Computed values

With SevenNet-l3i5 (machine-learned potential), we obtain for Mg2CdZn2O5 (R3m) (R3m order with 10% unlike pairs) a heat of formation of -1.79 eV per atom.